Calculated properties

Within DFT-r2SCAN, Mg4Pt5Sn6 in R3m, rhombohedral is found to have a Drude plasma energy ħΩ_p of 5.75 eV, an RMS Fermi velocity of 8.33 ×10⁵ m/s, a ρ0λ product of 12.9 ×10⁻¹⁶ Ω m², a minimum plasma frequency of 4.89 eV, a maximum plasma frequency of 6.14 eV and a ρλ along the most favorable axis of 11.2 ×10⁻¹⁶ Ω m².

LaHfGe in I4/mmm, tetragonal was studied in DFT-r2SCAN, where its Drude plasma energy ħΩ_p equals 2.89 eV, its RMS Fermi velocity equals 3.99 ×10⁵ m/s, its ρ0λ product equals 24.8 ×10⁻¹⁶ Ω m², its minimum plasma frequency equals 1.72 eV, its maximum plasma frequency equals 3.32 eV and its ρλ along the most favorable axis equals 18.7 ×10⁻¹⁶ Ω m².